Calculated properties

- LiScTiO4 (space group I-4m2): r²SCAN average volume per atom 10.7 Å^3/atom
- LaRh₃Si₂ (space group No. 191): GGA-PBEsol average volume per atom 16.3 Å^3/atom